First-principles data

monoclinic hafnium dioxide, indium–hydrogen defect pair (In(Hf)–H(i)), charge -1, spin 1/2, about C1 symmetry, nucleus: Hf with 7 O at 2.04 to 2.26 Å, 5.65 Å from the atom with the most spin by DD-PBE0 on HSE06 geometries (remark: this charge is never the stable one) → integrated spin magnetization in the atom's Voronoi volume 0.009 electrons